Calculated properties

Formula  Space group  Functional  Real part of the relative permittivity at 633 nm  Dielectric loss factor ε″ at 633 nm wavelength
Ca2IrInC  #123  r2SCAN meta-GGA  -1.3  16
V2WMo2  #12  r2SCAN meta-GGA  -1.2  28